At the r2SCAN+SOC level, the neutral point defect Si_i in WTi2SiC4 (Pm) (32-atom supercell, referenced to the pure elements) (remark: doubtful: it includes the strain energy of another functional's geometry) shows a formation energy of 1.53 eV.
According to HSE06, the neutral point defect V_Te (site 3 of 3) in ordered MoReS2.5Te1.5 (Pm) (48-atom supercell, referenced to the pure elements) (remark: doubtful: it includes the strain energy of another functional's geometry) has a formation energy of 0.27 eV.
According to PET-OMat-S (machine-learned potential), the neutral point defect V_Ca in Ca2LaAgF8 (I4/mmm) (24-atom supercell, referenced to the pure elements) has a formation energy of 10.03 eV.
According to PBEsol, the neutral point defect V_Ru (site 2 of 2) in Nb5Ru3 (P4/mmm) (in the ruthenium-rich limit, using a cell of 32 atoms) has a formation energy of 1.73 eV.
At the revTPSS level, the neutral point defect V_Ir (next to 3 Ca and 6 Sn) in CaIrSn (P31m) (27-atom supercell, referenced to the pure elements) (remark: doubtful: it includes the strain energy of another functional's geometry) shows a formation energy of 1.49 eV.
According to BLYP, the neutral point defect V_K in Cs2K2HgAs2 (R-3m) (28-atom supercell, referenced to the pure elements) (remark: doubtful: it includes the strain energy of another functional's geometry) has a formation energy of 1.64 eV.
According to HSE06, the neutral point defect V_Zn in ordered Mg0.875Zn0.125 (P3m1) (in the magnesium-rich limit, using a cell of 72 atoms) (remark: doubtful: it includes the strain energy of another functional's geometry) has a formation energy of 0.83 eV.
At the r²SCAN level, the neutral point defect V_Ta in TaCu3Zn2 (P4/mmm) (24-atom supercell, referenced to the pure elements) (remark: doubtful) shows a formation energy of 2.53 eV.
According to PBEsol, a neutral As vacancy in In7P2As2Sb3 (I-4m2) (28-atom cell, from the pure elements) has a formation energy of 1.77 eV.
At the PBEsol level, the neutral point defect V_O (site 8 of 8) in ordered Mg0.125Zn0.875O (Cm) (32-atom supercell, referenced to the pure elements) shows a formation energy of 3.89 eV.
At the MACE-MPA-0 (machine-learned potential) level, the neutral point defect V_Al (next to 3 As and 1 Sb) in ordered In0.25Al0.75As0.75Sb0.25 (P1) (32-atom supercell, referenced to the pure elements) shows a formation energy of 2.19 eV.
At the r²SCAN level, a neutral S interstitial in HfTaSSe3 (P3m1) (24-atom cell, from the pure elements) (remark: doubtful: it includes the strain energy of another functional's geometry) shows a formation energy of 1.19 eV.
According to HSE06+D3(BJ), the neutral point defect V_S (site 2 of 5) in ordered Hf0.5Zr0.5S1.25Te0.75 (P1) (24-atom supercell, referenced to the pure elements) (remark: doubtful: it includes the strain energy of another functional's geometry) has a formation energy of 4.70 eV.
At the MS1 level, the neutral point defect V_Ta (site 1 of 3) in Zr3Ta3Al2C4 (P3m1) (36-atom supercell, referenced to the pure elements) (remark: doubtful: it includes the strain energy of another functional's geometry) shows a formation energy of 3.91 eV.
According to r²SCAN, a neutral As-on-Zn antisite in La2CdZnAs2O2 (P-4m2) (32-atom cell, from the pure elements) has a formation energy of 2.57 eV.
At the MACE-MPA-0 (machine-learned potential) level, the neutral point defect He_i in ScHf3Ir12 (P4/mmm) (32-atom supercell, referenced to the pure elements) shows a formation energy of 0.58 eV.